First-principles data

DFT-PBEsol gives tetragonal ordered Mg₀.₇₅Zn₀.₂₅O (P4/mmm) a G_VRH of 109.3 GPa, a Hill-averaged Young's modulus of 268.4 GPa and an energy difference ΔE with respect to the R-3m phase of -2.51 meV atom⁻¹. PET-OMat-S (machine-learned potential) gives monoclinic Al₅As₂InSb₄ (Cm) a G_VRH of 28.97 GPa, a Hill-averaged Young's modulus of 73.05 GPa, an isotropic Poisson ratio (VRH) of 0.261, a Vickers hardness predicted by an empirical model of 4.374 GPa, a speed of sound (longitudinal, polycrystalline) of 4.584 km/s and a transverse wave speed cT in a polycrystalline solid of 2.607 km/s.